With r2SCAN, we obtain for TaMoC2 (R-3m) a formation enthalpy of -0.3 eV per atom.
Calculations on magnesium molybdenum fluoride (MgMoF₈) (#147) with HSE06+D3 yield a formation enthalpy of -2.8 eV per atom.